[r2SCAN+rVV10] SnS-type SnSiSSe monolayer with Si and S on top and Sn and Se on the bottom, lowest-energy 2×2 search result, polar form's cell, space group P1 (remark: not checked against measurements; the gap closes away from the polar form, so it's sensitive to the k-mesh; only roughly relaxed, and may have returned to the polar or another known form): total energy minus that of the polar form = -214.00 meV per 4-atom cell
[DFT-PBEsol] an SnS-type monolayer of GeTe, in a form that is relaxed from a start with the two planes slid opposite ways, and the metals close together between the chalcogens, on the polar form's lattice (remark: not checked against measurements; the gap closes, so it's sensitive to the k-mesh): total energy minus that of the polar form = 138.41 meV per 4-atom cell
[DFT-PBEsol] monolayer SiGeSe2 in the SnS structure, Si and Se on top, Ge and Se at the bottom, in a form that is relaxed from a start with the two planes slid opposite ways, and the metals close together between the chalcogens, on the polar form's lattice (remark: not checked against measurements; the gap closes, so it's sensitive to the k-mesh): total energy minus that of the polar form = -269.02 meV per 4-atom cell
[DFT (LDA)] an SnS-type monolayer of SiGeSeTe (Si and Se above, Ge and Te below), in a form that is relaxed from a start with the two planes slid opposite ways, and the metals close together between the chalcogens, on the polar form's lattice (remark: not checked against measurements; the gap closes away from the polar form, so it's sensitive to the k-mesh; the gap closes, so it's sensitive to the k-mesh): total energy minus that of the polar form = -295.62 meV per 4-atom cell
[DFT (LDA)] single-layer GeSe with the SnS-type structure, at +2% strain along the zigzag axis with the other axis held, in a form that is relaxed from a start with the two planes slid opposite ways, and the metals close together between the chalcogens, on the polar form's lattice (remark: not checked against measurements; the gap closes, so it's sensitive to the k-mesh): total energy minus that of the polar form = 196.68 meV per 4-atom cell
[DFT-r2SCAN] an SnS-type monolayer of PbGeSe2 (Ge and Se above, Pb and Se below), in a form with the polar displacement turned along the zigzag axis, on the polar form's lattice (remark: not checked against measurements): total energy minus that of the polar form = 194.00 meV per 4-atom cell
[DFT-PBEsol] an SnS-type monolayer of Sn2SSe (Sn and S above, Sn and Se below), in a form with no polar shift, on the polar form's lattice (remark: not checked against measurements): total energy minus that of the polar form = 14.28 meV per 4-atom cell
[DFT-PBEsol] an SnS-type monolayer of SnTe, at -4% biaxial strain, in a form that is relaxed from a start with the two planes slid opposite ways, and the metals close together between the chalcogens, on the polar form's lattice (remark: not checked against measurements; it has no polar well): total energy minus that of the polar form = 115.90 meV per 4-atom cell
[DFT (LDA)] an SnS-type monolayer of SnSiS2 (Si and S above, Sn and S below), in a form with the polar displacement along the diagonal, on its own relaxed lattice (remark: not checked against measurements; the gap closes away from the polar form, so it's sensitive to the k-mesh): total energy minus that of the polar form = 55.32 meV per 4-atom cell
[DFT-r2SCAN] single-layer PbTe with the SnS-type structure, undisplaced configuration, polar-phase lattice constants (remark: not checked against measurements; it has no polar well): total energy minus that of the polar form = 0.00 meV per 4-atom cell
[DFT-r2SCAN] monolayer PbSnTe2 in the SnS structure, Sn and Te on top, Pb and Te at the bottom, undisplaced configuration, polar-phase lattice constants (remark: not checked against measurements): total energy minus that of the polar form = 14.72 meV per 4-atom cell